First-principles data

triclinic RuSnSi₂As₅ (space group P1̄) by r²SCAN+rVV10 => formation energy -0.1 eV atom⁻¹
LiSr4CuNi2N4 (space group Fmmm) by r²SCAN => formation energy -0.6 eV atom⁻¹
orthorhombic Ca₂RuO₅ (space group P2₁2₁2₁) by r²SCAN => formation energy -2.2 eV atom⁻¹
SiI4 (space group I-42m) by r²SCAN => formation energy -0.4 eV atom⁻¹ [experimental value: SiI4 (Pa-3): formation enthalpy -189.5 kJ/mol (298 K)]
AlTiTaN4 (space group Imma) by r²SCAN => formation energy -1.4 eV atom⁻¹
monoclinic Ta₅C₃ (space group Cm) by r²SCAN => formation energy -0.7 eV atom⁻¹
LiInTe2 (space group P-4m2) by r²SCAN+rVV10 => formation energy -0.7 eV atom⁻¹
orthorhombic Pb₅O₄ (space group Pbcm) by r²SCAN+rVV10 => formation energy -1.1 eV atom⁻¹
triclinic Ti₆VO₁₂ (space group P1) by HSE06 => formation energy -3.1 eV atom⁻¹
orthorhombic V₃Te₂Se (space group Pmmn) by r²SCAN+rVV10 => formation energy -0.4 eV atom⁻¹
YMnTe3 (space group P4/nmm) by r²SCAN+rVV10 => formation energy -1.0 eV atom⁻¹
GeTaS4 (space group C2/m) by r²SCAN+rVV10 => formation energy -0.7 eV atom⁻¹
LaTi3O6 (space group Cc) by r²SCAN+U => formation energy -3.2 eV atom⁻¹
orthorhombic CaHfO (space group Pmmn), NM calculation by r²SCAN => formation energy -2.1 eV atom⁻¹
tetragonal La₂MnPN₂ (space group P4/mmm) by r²SCAN => formation energy -1.4 eV atom⁻¹
tetragonal Cs₂TaNBr₄ (space group P4mm) by HSEsol => formation energy -1.4 eV atom⁻¹
KGa2SbSe2 (space group P-4m2) by r²SCAN+rVV10 => formation energy -0.7 eV atom⁻¹
NiAs-type RhBi (space group P63/mmc) by r²SCAN+rVV10 => formation energy -0.2 eV atom⁻¹
monoclinic AuTaSe (space group C2/m) by r²SCAN+rVV10 => formation energy -0.5 eV atom⁻¹
ZrSnGe (space group Cmcm) by r²SCAN => formation energy -0.5 eV atom⁻¹
tetragonal CuGe₂Sb₂ (space group I4₁/amd) by r²SCAN+rVV10 => formation energy 0.1 eV atom⁻¹
Ag5BiSeS3 (space group P21) by r²SCAN+rVV10 => formation energy -0.2 eV atom⁻¹
ZnAl3O5 (space group P6322) by r²SCAN => formation energy -2.8 eV atom⁻¹
orthorhombic NiPdSi (space group Pnma) by r²SCAN => formation energy -0.6 eV atom⁻¹
InSnBSe5 (space group P3) by r²SCAN+rVV10 => formation energy -0.4 eV atom⁻¹
rhombohedral MgSn₃As₂Br₂ (space group R3̄m) by r²SCAN+rVV10 => formation energy -0.6 eV atom⁻¹
monoclinic Mn₃Pd₂Ga (space group C2/m) by r²SCAN => formation energy -0.4 eV atom⁻¹
trigonal Cr₂InAs₃ (space group P3̄m1) by r²SCAN+rVV10 => formation energy -0.2 eV atom⁻¹
cubic FeCoAl₂ (space group Fm3̄m), NM calculation by r²SCAN => formation energy -0.3 eV atom⁻¹
hexagonal Zr₃Rh₂In₃ (space group P6̄2m) by r²SCAN => formation energy -0.7 eV atom⁻¹
Ga3N2 (space group P-4m2), no spin by r²SCAN => formation energy -0.5 eV atom⁻¹
tetragonal Tl₂HgS₄ (space group I4̄) by r²SCAN+rVV10 => formation energy -0.2 eV atom⁻¹